Simulation summary

- Cr/Mg(0001) (single adatom): RPBE (remark: the same calculation in r2SCAN+rVV10 missed its lab check on barriers) activation energy for adatom hopping along the easiest direction 0.001 eV
- amorphous In-Ga-Zn-O (In:Ga:Zn = 5:1:3), Ga atom (bonded to 4 O; 2.96 Å from the defect) at an O vacancy (charge +2; the missing O was bonded to 2 In and 1 Ga; nearest metals In at 1.4 Å, In at 2.5 Å, Zn at 2.9 Å, Ga at 3.0 Å and Zn at 3.3 Å): HSE06 on r2SCAN geometries (remark: such values missed their lab check; a learned potential made the glass; includes a lasting rearrangement of the glass; the sign means little, as η is near 1) C_Q (e²qQ/h) of ⁷¹Ga 10.4 MHz
- titanium disilicide (space group Fddd), cleavage on the (111) plane, C54 phase, b < a < c, cleaved at the 0.93 Å interlayer spacing, both surfaces Si-terminated: DFT-r2SCAN (remark: r2SCAN probably overstates the clean faces' magnetism) cohesive stress at a rigid separation of 1.4 Å 16.6 GPa, cohesive stress at a rigid separation of 1.9 Å 8.37 GPa, cohesive stress at a rigid separation of 2.6 Å 2.89 GPa, cohesive stress at a rigid separation of 3.6 Å 0.77 GPa
- amorphous Hf2Si2O5N2, reaction Si-N + HCl → Si-Cl + H-N of one molecule with one Si-N bond, at one 1.7 Å bond picked as typical, with the attacked Si bonded to 2 O and 2 N, and the leaving N to 3 Si at angles of 122° and 123° to the bond: r2SCAN on r2SCAN+rVV10 geometries (remark: the same calculation in r2SCAN+rVV10 missed its lab check on reaction energies; a learned potential made the glass; other bonds change too; the search is unsure in glasses with a metal; the molecule splits at another bond first) energy of reaction from the separated gas molecule and glass, negative when energetically favored 3.18 eV
- N diffusion along the Σ3 (112)[1-10] symmetric tilt grain boundary in fcc Ir: DFT-PBEsol (remark: the same calculation in r2SCAN missed its lab check) E_m(N_i) along [1-10] 0.58 eV, E_m(N_i) along [11-1] 1.57 eV
- zincblende SiGe, complex of substitutional Ga on the Si site and a vacancy on the Ge sublattice, chemically ordered alloy, total spin moment of 1 μ_B in the 0 charge state and 2 μ_B in the -1 charge state: DFT-r2SCAN (remark: the same atoms are lower as another defect; the spin is unsure) ΔQ in the one-dimensional configuration coordinate diagram (0/-1) 2.81 amu^½ Å, maximum atomic displacement between charge states 0 and -1 0.18 angstrom
- H absorbed interstitially below the ferromagnetic Ni(111) surface, weakest-bound H at 10.5 atoms/nm² (5/cell), most stable site at 2.15–4.3 Å depth, others still adsorbed: rev-vdW-DF2 (remark: this method missed its lab check on pure metals) energy relative to the adsorbed state H* 0.64 eV
- wurtzite ZnO (space group P63mc), Ir on Zn's site, charge +1, spin 1, about Cs symmetry, nucleus: Zn with 4 O at 1.96 to 1.99 Å, 3.19 Å from the atom with the most spin, mean of 2 alike: DD-PBE0 on HSE06 geometries C_Q(⁶⁷Zn) 8.09 MHz, net spin within the atom's Voronoi cell 0.010 electrons
- gaseous Hg2I4 in the saturated vapor over solid HgI2, sheet structure in I41/amd, primitive cell of 8 formula units: r2SCAN-D4//rev-vdW-DF2 (remark: the same calculation in rev-vdW-DF2 missed its lab check on differences between like compounds; melting and decomposition are ignored) mole fraction at the temperature giving a vapor pressure of 1 Torr 0.00012
- adsorbed TiBr4 on the Al-terminated γ-phase TiAl(110) slab with a preadsorbed Br coverage of 7.3 nm⁻², 1.37 nm² of surface per periodic cell: rev-vdW-DF2 (remark: the surface itself rearranges; an adsorbed state may be short-lived; the layer has a lower arrangement that the search missed; may include a further rebuilding of the surface) total net Bader charge summed over the adsorbate atoms -0.17 e, change in work function due to adsorption -0.24 eV, highest harmonic vibrational frequency of the adsorbate 381 cm^-1
- H-covered Ge(110), neutral Te atom on Ge's site, 1.36 nm² cell: r2SCAN+rVV10 (remark: includes a rearrangement of the surface) average tellurium–host bond length (tellurium in the second atomic layer) 2.68 angstrom
- titanium-doped tetragonal-phase Hf0.25Zr0.75O2 (P42/nmc), doping level 6.25% of cation sites, relaxed lattice parameters and positions (zero stress), one Zr23Hf7Ti2O64 SQS, no configurational averaging: r2SCAN+rVV10 volume per cation 33.35 Å^3
- reaction of aqueous HF2⁻ with Si(SiH3)3-Cl (a cluster model of Si after halogen etching) that breaks the Si-Cl bond, microsolvated by 4 extra waters, 1 mol/L etchant, associative route: LC-ωPBE-D3(BJ)/SMD//B3LYP-D4 (remark: this method missed its lab check; the change with temperature is unreliable; rough, as its top isn't a saddle) log10 of the per-bond transition state theory rate in s⁻¹ at 80 °C in 1 M etchant 7.1
- reaction MoCp2Cl2* + O* → MoCpCl2* + cyclo[CH(O)CHCHCHCH]* on Mo(110) precovered with 9.1 O per nm², 1.75 nm² of surface per periodic cell: harmonic transition-state theory on rev-vdW-DF2 (remark: this method missed its lab check on clean surfaces' barriers; the barrier may be far too high, as the path may not begin at the reactant's lowest pose; only an estimate, as no saddle converged; may be too fast, as any rise to the separated fragments isn't counted) log10 of the forward reaction rate per site in s⁻¹ at unit coverages and 200 °C 3.4, log10 of the forward reaction rate per site in s⁻¹ at unit coverages and 300 °C 5.0, log10 of the forward reaction rate per site in s⁻¹ at unit coverages and 400 °C 6.2
- disilicon dinitride oxide (space group Cmc21), complex of substitutional C on the N site and N on the O site, charge -1, spin 1/2, about C1 symmetry, nucleus: O with 2 Si at 1.62 to 1.63 Å, 2.81 Å from the atom with the most spin: r2SCAN on HSE06 geometries ¹⁷O C_Q -4.81 MHz, net spin within the atom's Voronoi cell 0.022 electrons
- interstitial O defect in the near-interface region of a SiO2/4H-SiC(11-20) stack, 1.1 Å into the 4H-SiC from interface 2, bonded to 2 Si at charge 0, bonded to 2 Si at charge -2: DFT-HSE06 (remark: one site in one model; its rebonding leaves an atom further out short of a bond; not converged with the cell's size; its depth differs with its charge; this method missed its lab check) vertical (-1 → -2) level relative to the valence band maximum of 4H-SiC 2.77 eV, reorganisation energy released in charge state -2 after vertical charge transition from -1 0.52 eV, ΔQ = (Σ m_i ΔR_i²)^½ between charge states -1 and -2 1.6 amu^½ Å
- amorphous In-Ga-Zn-O (In:Ga:Zn = 3:1:1), O atom (bonded to 2 In and 2 Zn; 3.81 Å from the defect) at interstitial H (charge +1; as a hydroxyl; nearest metals In at 2.4 Å, Zn at 2.6 Å, In at 2.6 Å, In at 2.9 Å and Ga at 3.0 Å): DFT-r2SCAN (remark: not checked against measurements; a learned potential made the glass; without the cell's charged background, about 0.2 eV higher per unit of positive charge; with the core hole its sign may differ) O 1s binding energy shift without final-state effects, relative to the O average in the defect-free film 0.21 eV, initial-state O 1s core-level shift (CLS) from the same atom's binding energy in the pristine structure 0.14 eV
- ferroelectric orthorhombic hafnium oxide, substitutional W on the Hf site, total magnetization (μB): 1 for q = -5, 0 for q = -6: DD-r2SCAN (remark: one charge is never the lowest (negative U); the same atoms are lower as another defect; an unsure charge correction; such values missed their lab check) E_opt (vertical), electron photoionization to the conduction band from charge -6 1.74 eV, E_em for hole capture at q = -6 (vertical, if radiative) 5.13 eV
- rocksalt magnesium oxide, complex of substitutional Al on the Mg site and substitutional B on the Mg site, charge +1, Cs symmetry, local vibrational mode: the 3rd highest of 3: HSE06 at r2SCAN's lattice (remark: its lab check passed, but had no case like this) mode frequency (harmonic) 798 cm^-1
- hydroxylated α-Al2O3(0001), with 15.3 bridging OH per nm², reaction O-H* + Cu(hfac)2 → O-Cu(hfac)* + Hhfac (first ligand exchange), 1.37 nm² cell: rev-vdW-DF2//r2SCAN+rVV10 (remark: not checked against measurements) adsorption energy before reaction (negative if bound) -1.62 eV, net reaction energy including product desorption, from separated reactants to separated products 0.42 eV, reaction energy for the lowest-energy site found, between separated reactants and separated products 0.06 eV, ΔE_rxn from the separated reactants to the adsorbed products, prior to desorption -0.53 eV, desorption energy E_des (gaseous product) 0.95 eV
- gallium nitride (space group P63mc), Sc on Ga's site at the threading screw (c-type) dislocation, pure screw, b = [0001] along its own line, minimum-energy core found, single defect in a cell 10.4 Å long along the line: DFT-r2SCAN d_NN(Sc), bulk, q = 0 2.06 angstrom, net charge on the scandium atom from Löwdin population analysis, for the bulk defect with total charge 0 1.21 e, V_rel in bulk (charge state 0) 5.7 Å^3
- hafnium diboride (space group P6/mmm), substitutional Ca on the Hf site, Δμ_i ≤ 0 and vacancy E_f ≥ 0 as the only bounds on the rich limits, no limits from other compounds: PBEsol on r2SCAN geometries (remark: not checked against measurements; may not be converged with the cell's size) Ca impurity formation energy in the Hf-rich limit, referenced to bulk Ca 2.56 eV, Ca impurity formation energy in the B-rich limit, referenced to bulk Ca -0.68 eV
- Zr at the coincidence interface of Cu(111) with Ti(0001), one solute atom per 0.66 nm², matched at 4:3 surface cells, rotated by 30°, Ti strained by -0.6% and -0.6%: DFT-r2SCAN (remark: this method missed its lab check; an idealized interface, with no sites tried inside the Ti; the conductor would break within itself first) change in Griffith work of interfacial separation per solute atom (Rice-Wang, negative if embrittling), solute on the titanium fracture surface 0.46 eV, change in work of separation per area for cleavage that leaves the solute on titanium 0.11 J m-2
- diamond (carbon), complex of substitutional Al and the H interstitial, total magnetization (μB): 0 for q = 0, 1 for q = -1: HISS (remark: the pair isn't bound at some charges; other motions may carry the capture; one vibration describes it poorly; the carrier changes its orbital on the way; from an extrapolated curve; such barriers missed their lab check, and real ones can be far lower) non-radiative hole-capture barrier by Marcus theory, starting from charge state -1 0.43 eV
- gaseous RuMeF2, name: difluoro(methyl)ruthenium: G0W0@ωB97X-D3(BJ)//ωB97X-D3(BJ) (remark: not checked against measurements) binding energy of the occupied level numbered 19 from the HOMO, degenerate sets counted once 35.6 eV
- zincblende indium phosphide (space group F-43m), complex of P on the In site and P on the In site, charge +2, atom: P with 4 P at 2.23 to 2.26 Å, part of the defect: PBEsol ΔSCF on r2SCAN geometries (remark: such values missed their lab check, which had only other elements; one k-point can split like atoms by about 0.3 eV) P 2p core-level shift relative to the perfect crystal 2.76 eV
- F-terminated Si(100)-(2×1) (one F per dimer atom), C atom (bonded to 3 H and N; one of 8 alike) of intact adsorbed Ti(NMe2)4, adsorption density 0.85 nm⁻²: HSE06 ΔSCF on r2SCAN+rVV10 geometries (remark: not checked against measurements; partly dissociated, with a bond stretched by over 18%; at best metastable, as a reacted form is lower) C 1s core-level shift referenced to C with 3 H neighbours and one N neighbour in Ti(NMe2)4 vapour, averaged over 8 such atoms 0.94 eV
- Ti3SiC2 (space group P63/mmc), Cd on Ti's site, the lowest of the inequivalent sites: DFT-r2SCAN Cd Bader charge 0.52 e, Cd site moment, m(Cd) 0 μ_B, relaxation volume ΔV_rel 6.8 Å^3, d_min(Cd-C) 2.40 angstrom, d_min(Cd-Si) 2.75 angstrom, d_min(Cd-Ti) 3.10 angstrom
- amorphous In-Ga-Zn-O (In:Ga:Zn = 1:2:1), O atom (bonded to 2 Ga and 1 Zn; 2.53 Å from the defect) at an O vacancy holding one H (charge -1; as H on metal; the missing O was bonded to 2 Ga and 1 Zn; nearest metals Ga at 1.4 Å, Ga at 2.1 Å, Zn at 2.6 Å, Ga at 2.9 Å and Ga at 3.1 Å): DFT-r2SCAN (remark: such values missed their lab check; a learned potential made the glass; it may ionize in a larger cell; metals trap two of the electrons, and in HSE06 such forms are almost never as stable as charge +1) ¹⁷O C_Q 5.05 MHz, asymmetry parameter of the nuclear quadrupole interaction 0.72
- OsAl (space group Pm-3m), Sn diffusion via vacancies, substituting for Al, as a complex with a vacant Al site: RPBE on r2SCAN geometries (remark: not checked against measurements; in the lowest pair an atom of Os has filled the Al vacancy and left its own site empty) vacancy–solute binding energy, positive for attraction 0.49 eV
- bare In0.5Ga0.5As(110), etch step *Ga + *AsH2 + HF(g) → *Ga-F + AsH3(g) (HF turning AsH2 into AsH3, with its F going to Ga; once the site has reacted with 2 HF), 1.46 nm² cell: rev-vdW-DF2//r2SCAN+rVV10 (remark: not checked against measurements; the alloy is an ordered stand-in) reactant adsorption energy (negative if bound) -0.50 eV, reaction energy ΔE_r (free reactants → free products) 0.57 eV, ΔE (separated reactants → adsorbed products) -0.10 eV
- low-cristobalite SiO2(101) with surface chlorine at an areal density of 4.9 nm⁻², O atom (in O3; bonded to O, and to Si of the surface) of reacted O3 (turned into ClO3 (with Cl from the slab, on Si)), adsorption density 0.61 nm⁻²: HSE06 ΔSCF on r2SCAN+rVV10 geometries (remark: its lab check passed, but had no case like this; other products may be lower; less sure, as electrons probably drifted into a level that the hole pulls down) E_B(O 1s) (adsorbate-free surface E_vac = 0, calibrated to one experimental line) 538.49 eV, oxygen 1s core-electron binding energy shift (ΔCEBE) from the same level in the substrate 0.08 eV